Computed values

* tetragonal Mn-Ru-Ga compound MnRu3Ga4 [P4/mmm, No. 123]: PET-OMat-S (machine-learned potential) softest optical mode frequency at q = 0 (negative if unstable) 62.67 cm-1
* rhombohedral Ga2Al3NSb4 [R3m, No. 160]: SevenNet-l3i5 (machine-learned potential) softest optical mode frequency at q = 0 (negative if unstable) -310.0 cm-1